Calculated properties

HfRh3Ge2 (P63/mmc), (10-10) surface, 3.7 Å film; DFT (PBEsol); density of states N(E) averaged over approximately E_F ± 0.2 eV 0.724 states/eV per atom
La₂Ru₂Al (Immm); DFT (PBEsol); density of states N(E) averaged over approximately E_F ± 0.2 eV 0.653 states/eV per atom
SrZrPt2, (110) film, about 10 Å thick (on the ordered crystal's own axes); DFT (PBEsol); density of states N(E) averaged over approximately E_F ± 0.2 eV 0.612 states/eV per atom
Pd6Zn2B, (111) film, about 9 Å thick (on the ordered crystal's own axes); rVV10 (remark: doubtful); density of states N(E) averaged over approximately E_F ± 0.2 eV 0.281 states/eV per atom
L12 PtNi₃(311) slab (Pm3̄m), 5.4 Å thin film; HISS; density of states N(E) averaged over approximately E_F ± 0.2 eV 0.181 states/eV per atom; spin polarisation in the vicinity of the Fermi level 19.50 %; maximum site-projected spin moment 1.354 μB
SrCuSb (P6₃/mmc); optPBE-vdW; density of states N(E) averaged over approximately E_F ± 0.2 eV 0.155 states/eV per atom
HfBiTe (R3̄m), sheet, 2-layer; optB88-vdW; density of states N(E) averaged over approximately E_F ± 0.2 eV 0.469 states/eV per atom
Ta₄Mo (R3̄m); MS0; density of states N(E) averaged over approximately E_F ± 0.2 eV 1.027 states/eV per atom